ordered Cd0.25Zn0.75WO4 (P2, No. 3); LMBJ; calculated band gap 4.17 eV